Relaxed structures from a DFT study of atomic O adsorbed on Al/Cu-terminated η2-CuAl(001) (axes b < c < a)

They can include metastable forms and reference structures, such as a clean host or a free molecule. Learned potentials proposed many of the starting structures, and made any amorphous part.

A slab (Al60Cu55O), relaxed in rev-vdW-DF2 with the first 80 atoms held:
116
Lattice="11.861 0 0 -5.7262 10.3872 0 0 0 25" pbc="T T F"
Al 3.222 1.439 6
Cu 5.719 1.651 6.026
Al -0.295 3.516 6
Cu 2.202 3.728 6.026
Al 8.048 5.594 6
Cu -1.315 5.806 6.026
Al 4.531 7.671 6
Cu 7.028 7.883 6.026
Al 1.013 9.749 6
Cu 3.511 9.961 6.026
Al 8.217 1.863 6.053
Al 4.699 3.94 6.053
Al 1.182 6.018 6.053
Al -2.335 8.095 6.053
Al 6.008 10.173 6.053
Cu 1.074 1.818 7.314
Cu 9.417 3.895 7.314
Cu 5.9 5.973 7.314
Cu 2.382 8.05 7.314
Cu -1.135 10.128 7.314
Cu 10.333 1.429 7.399
Cu 6.815 3.507 7.399
Cu 3.298 5.584 7.399
Cu -0.219 7.662 7.399
Cu -3.737 9.739 7.399
Al 5.745 1.694 8.638
Al 2.228 3.772 8.638
Al -1.29 5.849 8.638
Al 7.054 7.926 8.638
Al 3.536 10.004 8.638
Al 2.954 0.985 8.86
Al -0.563 3.063 8.86
Al 7.78 5.14 8.86
Al 4.263 7.217 8.86
Al 0.745 9.295 8.86
Al 0.163 0.276 9.083
Al 8.507 2.353 9.083
Al 4.989 4.431 9.083
Al 1.472 6.508 9.083
Al -2.046 8.586 9.083
Cu 7.436 0.541 10.321
Cu 3.919 2.618 10.321
Cu 0.401 4.696 10.321
Cu -3.116 6.773 10.321
Cu 5.227 8.851 10.321
Cu 4.834 0.152 10.406
Cu 1.317 2.229 10.406
Cu -2.201 4.307 10.406
Cu 6.143 6.384 10.406
Cu 2.625 8.462 10.406
Al 9.552 0.107 11.668
Cu 0.189 0.319 11.694
Al 2.686 0.531 11.72
Al 6.035 2.185 11.668
Cu 8.532 2.397 11.694
Al -0.832 2.608 11.72
Al 2.517 4.262 11.668
Cu 5.015 4.474 11.694
Al 7.512 4.686 11.72
Al -1 6.34 11.668
Cu 1.497 6.551 11.694
Al 3.995 6.763 11.72
Al -4.518 8.417 11.668
Cu -2.02 8.629 11.694
Al 0.477 8.841 11.72
Cu 7.404 0.486 12.982
Cu 3.886 2.564 12.982
Cu 0.369 4.641 12.982
Cu -3.148 6.718 12.982
Cu 5.195 8.796 12.982
Cu 4.802 0.097 13.067
Cu 1.284 2.175 13.067
Cu -2.233 4.252 13.067
Cu 6.111 6.33 13.067
Cu 2.593 8.407 13.067
Al 0.214 0.362 14.305
Al 8.557 2.44 14.305
Al 5.04 4.517 14.305
Al 1.523 6.595 14.305
Al -1.995 8.672 14.305
Al 5.781 1.758 14.529
Al 2.266 3.848 14.529
Al -1.241 5.92 14.53
Al 7.092 7.989 14.528
Al 3.573 10.066 14.534
Al 0.789 9.335 14.749
Al 2.984 1.035 14.75
Al -0.529 3.12 14.764
Al 7.809 5.19 14.751
Al 4.279 7.276 14.753
Cu 10.256 1.302 16.084
Cu 6.739 3.368 16.06
Cu 3.213 5.455 16.079
Cu -0.294 7.527 16.081
Cu -3.824 9.607 16.059
Cu 7.694 0.978 16.188
Cu 4.165 3.052 16.156
Cu 0.649 5.118 16.192
Cu -2.858 7.2 16.157
Cu 5.482 9.289 16.186
Al 0.588 0.987 17.143
Al 8.921 3.072 17.142
Al 5.402 5.09 17.163
Al 1.819 7.101 17.242
Cu 4.459 7.308 17.235
Al -1.674 9.267 17.164
Cu 0.726 9.513 17.227
Cu 3.055 1.136 17.263
Al 5.522 1.367 17.342
Cu -0.473 3.218 17.278
Al 2.008 3.388 17.319
Cu 7.86 5.303 17.264
Al -1.523 5.473 17.319
Al 6.87 7.576 17.341
Al 3.368 9.724 17.341
O 2.602 8.369 18.216

A slab (Al60Cu55O), relaxed in rev-vdW-DF2 with the first 80 atoms held:
116
Lattice="11.861 0 0 -5.7262 10.3872 0 0 0 25" pbc="T T F"
Al 3.222 1.439 6
Cu 5.719 1.651 6.026
Al -0.295 3.516 6
Cu 2.202 3.728 6.026
Al 8.048 5.594 6
Cu -1.315 5.806 6.026
Al 4.531 7.671 6
Cu 7.028 7.883 6.026
Al 1.013 9.749 6
Cu 3.511 9.961 6.026
Al 8.217 1.863 6.053
Al 4.699 3.94 6.053
Al 1.182 6.018 6.053
Al -2.335 8.095 6.053
Al 6.008 10.173 6.053
Cu 1.074 1.818 7.314
Cu 9.417 3.895 7.314
Cu 5.9 5.973 7.314
Cu 2.382 8.05 7.314
Cu -1.135 10.128 7.314
Cu 10.333 1.429 7.399
Cu 6.815 3.507 7.399
Cu 3.298 5.584 7.399
Cu -0.219 7.662 7.399
Cu -3.737 9.739 7.399
Al 5.745 1.694 8.638
Al 2.228 3.772 8.638
Al -1.29 5.849 8.638
Al 7.054 7.926 8.638
Al 3.536 10.004 8.638
Al 2.954 0.985 8.86
Al -0.563 3.063 8.86
Al 7.78 5.14 8.86
Al 4.263 7.217 8.86
Al 0.745 9.295 8.86
Al 0.163 0.276 9.083
Al 8.507 2.353 9.083
Al 4.989 4.431 9.083
Al 1.472 6.508 9.083
Al -2.046 8.586 9.083
Cu 7.436 0.541 10.321
Cu 3.919 2.618 10.321
Cu 0.401 4.696 10.321
Cu -3.116 6.773 10.321
Cu 5.227 8.851 10.321
Cu 4.834 0.152 10.406
Cu 1.317 2.229 10.406
Cu -2.201 4.307 10.406
Cu 6.143 6.384 10.406
Cu 2.625 8.462 10.406
Al 9.552 0.107 11.668
Cu 0.189 0.319 11.694
Al 2.686 0.531 11.72
Al 6.035 2.185 11.668
Cu 8.532 2.397 11.694
Al -0.832 2.608 11.72
Al 2.517 4.262 11.668
Cu 5.015 4.474 11.694
Al 7.512 4.686 11.72
Al -1 6.34 11.668
Cu 1.497 6.551 11.694
Al 3.995 6.763 11.72
Al -4.518 8.417 11.668
Cu -2.02 8.629 11.694
Al 0.477 8.841 11.72
Cu 7.404 0.486 12.982
Cu 3.886 2.564 12.982
Cu 0.369 4.641 12.982
Cu -3.148 6.718 12.982
Cu 5.195 8.796 12.982
Cu 4.802 0.097 13.067
Cu 1.284 2.175 13.067
Cu -2.233 4.252 13.067
Cu 6.111 6.33 13.067
Cu 2.593 8.407 13.067
Al 0.214 0.362 14.305
Al 8.557 2.44 14.305
Al 5.04 4.517 14.305
Al 1.523 6.595 14.305
Al -1.995 8.672 14.305
Al 5.793 1.766 14.538
Al 2.319 3.833 14.504
Al 7.097 7.995 14.532
Al 3.581 10.065 14.531
Al -1.328 5.865 14.604
Al -0.537 3.054 14.704
Al 0.798 9.373 14.724
Al 2.982 1.027 14.755
Al 7.779 5.217 14.781
Al 4.278 7.254 14.78
Cu 0.617 5.025 15.909
Cu -0.283 7.572 15.883
Cu 10.241 1.279 16.072
Cu 6.758 3.378 16.097
Cu 3.128 5.467 16.142
Cu -3.83 9.593 16.076
Cu 7.705 0.98 16.186
Cu 4.185 3.06 16.182
Cu 5.45 9.254 16.198
Cu -2.796 7.203 16.254
Al 0.57 0.983 17.12
Al 8.982 3.117 17.13
Al 5.409 5.148 17.109
Al -1.617 9.278 17.116
Cu -0.47 3.224 17.2
Cu 0.822 9.42 17.212
Cu 3.04 1.141 17.25
Al 5.522 1.296 17.301
Al 1.981 3.408 17.274
Cu 7.972 5.318 17.308
Cu 4.252 7.322 17.312
Al 6.813 7.519 17.294
Al 3.23 9.516 17.27
Al -1.17 5.661 17.637
Al 1.512 6.962 17.571
O 0.183 6.331 18.557
